Calculated properties

When the solute element Ag at the (0001)-oriented free surface of hexagonal elemental ruthenium (P6<sub>3</sub>/mmc, no. 194) (unreconstructed, with the A step (close-packed, with a square microfacet), on the vicinal (01-19) surface with terraces 10.5 Å wide on average, between A and B steps in turn, one Ag per 8.1 Å of step, with Ag in place of a top-layer Ru atom at the step's foot) is calculated with PBEsol (remark: converged only to about 0.04 eV), the change in the work function from the clean surface's is -0.01 eV.
We ran rev-vdW-DF2//r2SCAN+rVV10 on the reaction Sn* + NbF5(g) → [1 Nb in Sn's place, with 1 F adsorbed]* + SnF4(g) at a top Sn atom (originally bonded to 5 O) on clean rutile SnO<sub>2</sub>(110) surface (1.29 nm² cell) (remark: not checked against measurements; sensitive to the slab's thickness) and found that its reaction energy of the conversion is 0.74 eV.
When a C-on-O substitution neighboring a S-on-O substitution in monoclinic hafnium(IV) oxide (P2<sub>1</sub>/c, no. 14) (charge +2, at a 3-fold site of O, C1 symmetry, atom: the defect's C, with 1 O, 1 S and 2 Hf as neighbours) is calculated with r2SCAN (remark: the structure may be metastable in r2SCAN), the on-site force constant (stiffest axis, with all other atoms held) is 25.6 eV/Å², the on-site force constant (middle axis, with all other atoms held) is 14.5 eV/Å² and the on-site force constant (softest axis, with all other atoms held) is 11.6 eV/Å².
We ran r2SCAN+rVV10 on the reaction N-H* + Ru(EtCp)2 → N-Ru(EtCp)* + EtCpH (Ru(EtCp)2 = bis(ethylcyclopentadienyl)ruthenium) at a full inhibitor layer of butylamine (bound by BuNH2 → C4H11N*; 1.7 per nm²), less one molecule per cell, on amorphous Si<sub>3</sub>N<sub>4</sub> with 4.3×10¹⁴ cm⁻² NH<sub>2</sub> and 4.3×10¹⁴ cm⁻² NH (1.16 nm² cell) (remark: an unconfirmed saddle; one patch of a glass that a learned potential made; the slab has a lower form) and found that its Bader charge of the reacting N atom at the transition state is -1.60 e, its Bader charge of the reacting H atom at the transition state is 0.33 e, its Bader charge of the reacting Ru atom at the transition state is 0.83 e and its Bader charge of the reacting C atom at the transition state is -0.17 e.
When wurtzite GaN with Ca on 8.33% of the cation sites and Sn on 8.33% of the cation sites (stress-free, one quasi-random Ga40Ca4Sn4N48 cell) is calculated with r2SCAN+rVV10, the mean Bader charge of Ga is 1.65 e, the mean Bader charge of Ca is 1.45 e, the mean Bader charge of Sn is 2.04 e and the mean Bader charge of N is -1.67 e.
When a P-on-Si substitution in low quartz (silicon(IV) oxide) (charge +1, C2 symmetry) is calculated with PBEsol at r2SCAN's lattice, the mean distance from P to 4 O neighbours (for the defect's P) is 1.541 Å.
We ran r2SCAN+rVV10 on rescaled r2SCAN geometries on the bound H–vacancy pair, with the vacancy on the Ti site, in tetragonal AlTiN<sub>2</sub> (I4<sub>1</sub>/amd, no. 141) (remark: not checked against measurements; the lone vacancy reconstructs, with one Al atom moved from its own site to a site of Ti) and found that its log10 of the vacancies per host atom needed to trap half of the H (100 °C) is -28.3, its log10 of the vacancies per host atom needed to trap half of the H (400 °C) is -15.7 and its log10 of the vacancies per host atom needed to trap half of the H (800 °C) is -9.8.
We ran ωB97M-V//ωB97X-D3(BJ) on the gas-phase dissociation NbF4(NHMe)⁺ → NbF4⁺ + NHMe (remark: not checked against measurements; the ion is at best metastable) and found that its dissociation energy at 0 K is 2.23 eV.
We ran RPBE on Ti at the Σ11 (113)[1-10] symmetric tilt grain boundary of fcc Rh (one solute atom per 0.84 nm²) (remark: only its sign in r2SCAN was checked against measurements) and found that its Rice-Wang change in the work of separation per solute atom (negative if embrittling) (solute at its most stable site on either fracture surface) is -0.06 eV.
We ran PBEsol (partly with r2SCAN force constants) + T-matrix and Boltzmann transport on a La-on-Ga substitution in zinc-blende gallium monophosphide (neutral) (remark: the same calculation in r2SCAN missed its lab check; from a small supercell, whose images affect the defect strongly; rough, as an atom is too loosely held to be harmonic) and found that its lattice thermal conductivity at 300 K (1e17 defects/cm³) is 96.2 W/(m K), its lattice thermal conductivity at 300 K (1e18 defects/cm³) is 90.9 W/(m K), its lattice thermal conductivity at 300 K (1e19 defects/cm³) is 63.8 W/(m K), its lattice thermal conductivity at 300 K (1e20 defects/cm³) is 25.5 W/(m K) and its lattice thermal conductivity at 300 K (1e21 defects/cm³) is 7.50 W/(m K).
We ran scalar-relativistic LDA on a pair of neutral Sc and Br atoms in vacuum (lowest electronic state found, spin-unrestricted) (remark: unlike r2SCAN's) and found that its net number of unpaired spins (1 Å apart) is 2, its net number of unpaired spins (1.1 Å apart) is 2, its net number of unpaired spins (1.2 Å apart) is 2, its net number of unpaired spins (1.3 Å apart) is 0.00, its net number of unpaired spins (2 Å apart) is 0.00 and its net number of unpaired spins (2.2 Å apart) is 0.00.
When adsorbed BH<sub>2</sub>OC(CH<sub>3</sub>)(CHC(CH<sub>3</sub>)(O)) on Mo(110) is calculated with rev-vdW-DF2 (remark: this method missed its lab check), the adsorption energy (negative if bound) is -3.42 eV and the formation energy (against BH3(g), H2O(g), CH4(g) and H2(g)) is 0.14 eV.
When interstitial P in cristobalite-like GeSe2 (I-42d) is calculated with r2SCAN+rVV10 with HSE06 band edges (remark: a lower state may be missing; a charge may not be stable), the transition level above valence band (+1/0) is 0.79 eV, the transition level below conduction band (+1/0) is 1.58 eV, the transition level above valence band (0/-1) is 1.03 eV and the transition level below conduction band (0/-1) is 1.35 eV.
We ran r2SCAN+rVV10 on Si adatom on free-standing monolayer 2H-MoSe<sub>2</sub> (remark: the carrier is lower when delocalised; the same atoms are lower as another defect; such values missed their lab check) and found that its transition level above valence band (0/-1) is 1.94 eV, its transition level below conduction band (0/-1) is -0.37 eV and its transition level relative to the vacuum level (0/-1) is -3.64 eV.
We ran ωB97M-V/SMD//B3LYP-D4 on the first activated complex in the rupture of the Si-Ge bond of the SiGe model cluster Si(GeH<sub>3</sub>)(OH)<sub>2</sub>-GeH<sub>3</sub> by the F⁻ anion in aqueous medium (3 further explicit waters, etchant at 1 mol/L, associative path; at this point: Si-F forms) and found that its Si-Ge Wiberg bond order (bond to the leaving group) is 0.92, its intrinsic atomic orbital charge on the central Si is 1.17 e, its intrinsic atomic orbital charge on the leaving Ge is 0.18 e and its Si-F Wiberg bond order (forming bond) is 0.17.
When the gas-phase electron–InFBr collision process yielding the InF⁺ fragment ion, a neutral Br atom and 2 free electrons is calculated with B2GP-PLYP-D3(BJ)//ωB97X-D3(BJ) (remark: not checked against measurements), the thermochemical threshold energy at 0 K is 11.27 eV.
When a Ga atom (bonded to 4 As at 2.48 Å; 2.2 Å into the In0.5Ga0.5As from the interface) in a stack of pseudomorphic In0.5Ga0.5As on InP(001) is calculated with HSE06 ΔSCF (remark: atoms' shifts narrowly missed their lab check; one small model of the interface; the alloy is an ordered stand-in), the core-level Ga 2p binding-energy shift (relative to the mean line inside the In0.5Ga0.5As) is 0.01 eV.
When the reaction Al-N + H2 → Al-H + H-N of one molecule with one Al-N bond in amorphous phase of AlN (at one 1.97 Å bond picked as typical, with the attacked Al bonded to 4 N, and the leaving N to 4 Al at angles of 89°, 107° and 112° to the bond) is calculated with PBE0-D3(BJ) on r2SCAN+rVV10 geometries (remark: a learned potential made the glass; leaves out any barrier to the bond's final parting), the calculated gap of the cell at Γ (at the transition state) is 4.22 eV.
When an O atom (neighbours Zn at 1.90 Å (which has 3 O), In at 2.10 Å (4 O), Ga at 2.16 Å (4 O), In at 2.37 Å (6 O); 2.61 Å from the defect) at an O vacancy (charge +1; the missing O was bonded to 1 In, 1 Ga and 1 Zn; nearest metals Ga at 1.8 Å, In at 2.3 Å, Zn at 2.6 Å, Ga at 3.4 Å and Zn at 3.5 Å) in In-Ga-Zn oxide (amorphous, 2:1:1 metal atomic ratio) is calculated with LAK on r2SCAN geometries (remark: not checked against measurements; a learned potential made the glass; it may ionize in a larger cell; this form is never the stable one in HSE06), the isotropic ¹⁷O hyperfine coupling is -125 MHz, the principal ¹⁷O hyperfine value (smallest in size) is -109 MHz, the principal ¹⁷O hyperfine value (middle in size) is -110 MHz and the principal ¹⁷O hyperfine value (largest in size) is -155 MHz.
When an inhibitor layer of benzaldehyde (bound by benzaldehyde → C7H5O* + ½ H2) on bare (111) face of copper (1.48 nm² cell) is calculated with RPBE//r2SCAN+rVV10 (remark: r2SCAN+rVV10 missed its lab check on layers' densities and losses; the full layer is unfavourable at 200 °C and 100 Pa; this layer may not form), the reaction energy per added molecule (from 4 to 4.7 per nm²) is 2.67 eV and the reaction energy per added molecule (from 4.7 to 5.4 per nm²) is 5.60 eV.
When the oxidation of the Si-Si bond in the silicon cluster model Si(SiH<sub>3</sub>)<sub>2</sub>(OH)-SiH<sub>3</sub> by Cl<sub>2</sub> in aqueous solution (3 further explicit waters, etchant at 1 mol/L, one-step oxidation) is calculated with PBE0-D3(BJ)/SMD//B3LYP-D4 (remark: this method missed its lab check; the change with temperature is unreliable), the log10 of the Eyring rate per bond in s⁻¹ (80 °C, 1 mol/L of etchant) is 3.9.
We ran r2SCAN ΔSCF on r2SCAN+rVV10 geometries on a surface Ti atom (bonded to 5 O, and to N of the adsorbate; 0.5 Å below the adsorbate-free surface's top heavy atom) beside the adsorbed product of the step Hf(NMe2)4 → Hf(NMe2)3* + NMe2* on pristine anatase TiO<sub>2</sub>(101) (coverage 0.86 per nm²) (remark: its lab check passed, but had no case like this; its calibration, in a metal, may not carry over; the product may have lower forms; less sure, as electrons probably drifted into a level that the hole pulls down; less sure for a transition metal in a compound) and found that its core-level Ti 2p3/2 binding energy (from the vacuum level of the adsorbate-free surface, calibrated to one measured line) is 462.70 eV.
We ran RPBE on the MnP-type NiSi(010) / 7 atomic planes of N-terminated rock-salt TiN(111) / bcc Mo(110) junction (listed from the bottom up, matched at 5:19:20 surface cells, strained by up to 3%, close-packed rows parallel) (remark: the same calculation in r2SCAN missed its lab check; an idealized interface; a lower structure may exist) and found that its work of adhesion (between the lower NiSi and the TiN) is 1.79 J/m² and its work of adhesion (between the TiN and the upper Mo) is 3.97 J/m².
We ran PBEsol on r2SCAN geometries on In dissolved in tetragonal titanium trialuminide (I4/mmm, no. 139) (rich limits set by the pure elements or spontaneous vacancies, ignoring other compounds) (remark: the same calculation in r2SCAN missed its lab check; this route is in doubt) and found that its equilibrium activation energy of diffusion by Al vacancies, from its most stable site (Ti-rich) is 2.62 eV and its equilibrium activation energy of diffusion by Al vacancies, from its most stable site (Al-rich) is 3.16 eV.
We ran r2SCAN+rVV10 on the C_S defect in freestanding single-layer 2H-WS<sub>2</sub> at +2% biaxial strain (remark: a lower bound, as the guest's own compounds aren't counted; not checked against measurements) and found that its formation energy when neutral (W-rich, with C from graphite) is 2.54 eV and its formation energy when neutral (S-rich, with C from graphite) is 3.79 eV.
We ran PBEsol on rescaled r2SCAN geometries on a free-standing 0.84 nm thick (0001) film of VSi2 (P6222) (4 atomic layers, 300 K, current along [11-20]) (remark: not checked against measurements) and found that its ballistic conductance per width is 4.87 G₀/nm, its ballistic conductance per cross-sectional area is 0.448 ×10¹⁵ S/m², its ratio to the bulk's ballistic conductance per area is 1.04, its ratio to the bulk's conductivity (at the same constant relaxation time) is 1.14 and its share of the ballistic conductance in the majority spin channel is 44 %.
We ran r2SCAN on an O vacancy near the amorphous-Al<sub>2</sub>O<sub>3</sub>/bixbyite-In<sub>2</sub>O<sub>3</sub>(001) interface (1.9 Å into the amorphous Al2O3 from interface 1, total charge +2, reaction: H in the O vacancy + H on a nearby anion → the vacancy + H2) (remark: one path at one site in one model; not checked against measurements) and found that its forward barrier is 1.45 eV, its reverse barrier is 0.62 eV and its reaction energy (final less initial state) is 0.84 eV.
We ran r2SCAN+rVV10 on the etch step (*Si)(*SiH)2SiF + H2O(g) → (*SiH)2SiF(OH) + *SiH (H2O breaking the Si-Si back bond) on Si(110), with one H on each top Si atom (1.25 nm² cell) and found that its change in the cell's outward dipole (at the transition state, from the surface before the step) is 0.23 e Å, its Hirshfeld charge of the reacting O atom (at the transition state) is -0.12 e, its Hirshfeld charge of the reacting H atom (at the transition state) is 0.11 e and its change in the cell's outward dipole (with the products adsorbed, from the surface before the step) is -0.07 e Å.
When the surface reaction MoO(NH<sub>2</sub>)(OH)(ads) → MoO<sub>2</sub>(NH<sub>2</sub>)(ads) + H(ads) on the Mo/N-terminated (001) plane of β-Mo<sub>2</sub>N is calculated with optB88-vdW//rev-vdW-DF2 (remark: the same calculation in rev-vdW-DF2 missed its lab check), the activation barrier from the adsorbed reactant is 0.96 eV.
We ran r2SCAN with semicore states on an O atom (bonded to 4 In at 2.09 to 2.23 Å) in In<sub>2</sub>O<sub>3</sub> (amorphous) (defect-free, quenched sample 4) (remark: such values missed their lab check; a learned potential made the glass; the sign means little, as η is near 1) and found that its quadrupole coupling C_Q of ¹⁷O is 0.87 MHz.
When an H atom (neighbours Ga at 1.68 Å (which has 4 O), Ga at 1.97 Å (5 O); nearest O at 2.40 and 2.46 Å) at interstitial H (charge -1; as H on metal; nearest metals Ga at 1.7 Å, Ga at 2.0 Å, Ga at 2.5 Å, Zn at 2.9 Å and Ga at 3.1 Å) in a-Ga-Zn-O (cation ratio Ga:Zn = 5:1) is calculated with r2SCAN (remark: such values missed their lab check, which had only other elements; a learned potential made the glass; usually not the lowest form at this charge), the quadrupole coupling C_Q of ²H is 0.047 MHz and the field-gradient asymmetry η is 0.60.
We ran ωB97X-D3(BJ) on gaseous AsCl2(SMe)⁻ (doublet, anion of: dichloro(methanethiolato)arsine) and found that its Hirshfeld charge on the As atom is 0.07 e, its least positive Hirshfeld charge on one Cl atom is -0.44 e, its most positive Hirshfeld charge on one Cl atom is -0.43 e, its Hirshfeld charge on the methanethiolato ligand is -0.20 e, its Hirshfeld spin population on the As atom is 0.76 and its lowest Hirshfeld spin population on one Cl atom is 0.04.